First-principles data

amorphous In-Zn oxide (In:Zn = 2:1), In atom (bonded to 6 O; 3.94 Å from the defect) at an O vacancy holding one H (charge +1; as H on metal; the missing O was bonded to 3 In and 1 Zn; nearest metals In at 2.1 Å, In at 2.2 Å, In at 2.5 Å, Zn at 2.7 Å and In at 3.6 Å) by LAK on r2SCAN geometries (remark: such values missed their lab check, which had only other elements; a learned potential made the glass; includes a lasting rearrangement of the glass) → ¹¹⁵In NMR quadrupolar coupling parameter C_Q 177 MHz
GaF₃ (amorphous), reaction Ga(Me2amd)3* → Ga vacancy + Ga(Me2amd)3(g) (Me2amd = N,N'-dimethylacetamidinate) at a top Ga atom (originally bonded to 5 F), cell area 1.39 nm² by HSE06-D3(BJ)//r2SCAN+rVV10 (remark: not checked against measurements; a state may be metastable; crowded by its periodic images; one site of one small amorphous model) → E_des(etch product) 3.63 eV